{"formula": "cubic YNiBi (100)/tetragonal HgCdTe₂ (001) [zincblende (100)] interface", "xc": "r2SCAN+rVV10", "work of separation [J/m²]": 1.42, "shortest distance across [Å]": 2.56, "interface dipole [eV]": -0.597}
{"formula": "cubic Pb (100)/orthorhombic NaMgF₃ (101) interface", "xc": "r2SCAN+rVV10", "remark": "this method failed a lab check: work of separation", "work of separation [J/m²]": 0.313}
{"formula": "orthorhombic SiB₃ (100)/cubic PbSe (100) interface", "xc": "r2SCAN+rVV10", "work of separation [J/m²]": 1.99, "shortest distance across [Å]": 2.05, "interface dipole [eV]": 1.13}
{"formula": "P63/mmc CaIn2P2(0001) on I41/amd LuVO4(100)", "xc": "r2SCAN+rVV10 with HSE06 band edges", "valence offset (film less substrate) [eV]": 3.21, "conduction offset (film less substrate) [eV]": -0.0676}
{"formula": "cubic Pt (100)/tetragonal KAlF₄ (001) interface", "xc": "r2SCAN+rVV10", "remark": "this method failed a lab check: work of separation", "work of separation [J/m²]": 0.242}
{"formula": "monoclinic Nb₂O₅ (100)/tetragonal CdAs₂ (100) interface, lattice match 2", "xc": "r2SCAN+rVV10", "work of separation [J/m²]": 0.499, "shortest distance across [Å]": 2.31, "interface dipole [eV]": 0.659}
{"formula": "Pmmn Cu3Al(021) on P-3m1 CaZn2As2(0001), fit 2", "xc": "r2SCAN+rVV10 with HSE06 band edges", "remark": "this method failed a lab check: a barrier's change between two metals on one substrate", "electron barrier [eV]": 0.904, "hole barrier [eV]": 0.310}
{"formula": "cubic Ag (100)/cubic ZnTe (100) interface", "xc": "r2SCAN+rVV10", "shortest distance across [Å]": 2.60, "interface dipole [eV]": -0.0771}
{"formula": "Nb (110) bonded to ZrO₂ (110) (polar orthorhombic hafnia type)", "xc": "r2SCAN+rVV10", "spacing [Å]": 1.51}
{"formula": "Al0.125Ga0.875Sb/In0.125Al0.875As0.125Sb0.875 on InAs0.9375Sb0.0625(110)", "xc": "HSE06+SOC", "electron barrier from the first layer into the second [eV]": 0.343, "hole barrier from the first layer into the second [eV]": 0.355, "computed first layer's gap [eV]": 0.714, "computed second layer's gap [eV]": 1.41}
{"formula": "monoclinic HfTe₃ (101̄)/rhombohedral Bi₂Te₃ (0001) interface", "xc": "r2SCAN+rVV10", "remark": "this method failed a lab check: work of separation", "work of separation [J/m²]": 0.301}
{"formula": "cubic InP (110) deposited on cubic Gd₃Ga₅O₁₂ (110)", "xc": "r2SCAN+rVV10 with HSE06 band edges", "remark": "4f levels left out", "valence offset (film less substrate) [eV]": 2.22, "conduction offset (film less substrate) [eV]": -1.59}
{"formula": "junction between Al₀.₅Ga₀.₅N and GaN, (0001) orientation, at the in-plane lattice constant of GaN", "xc": "HSE06+SOC", "electron barrier from the first layer into the second [eV]": -0.567, "computed first layer's gap [eV]": 4.12, "computed second layer's gap [eV]": 3.22}
{"formula": "Hg0.5Cd0.5Te/CdTe on CdTe(001)", "xc": "HSE06+SOC", "electron barrier from the first layer into the second [eV]": 0.591, "hole barrier from the first layer into the second [eV]": 0.250, "computed first layer's gap [eV]": 0.425, "computed second layer's gap [eV]": 1.27}
{"formula": "tetragonal AgGaTe₂ (110) deposited on cubic SrO (100)", "xc": "r2SCAN+rVV10 with HSE06 band edges", "valence offset (film less substrate) [eV]": 1.84, "conduction offset (film less substrate) [eV]": -1.87}
{"formula": "orthorhombic GaV₃C", "sg": "Cmcm, No. 63", "xc": "r2SCAN", "work of adhesion to Cu(001) by r2SCAN [J/m²]": 2.85}